DFT results

Mo2 S1 Se1 Te6 W2 (No. 6) was studied in rev-vdW-DF2, where its atomic volume equals 24.0 Å³/atom.
GaAlO3 (R-3c) was studied in PBE, where its atomic volume equals 9.5 Å³/atom.